Calculated properties

Q: What does PBEsol+DMFT give for YTi2N3 [I4/mmm] (-1% biaxial strain in the (001) plane)?
A: The largest local d moment surviving at long times in the paramagnet is 0.107 μ_B, the largest equal-time local magnetic moment of any d shell is 1.419 μ_B and the m*/m_band is 1.208.

Task: estimate the TPSS result for Mg2SnSiN4 [I-42m] (at 4.5 GPa).
Answer: electron effective mass 0.23 m₀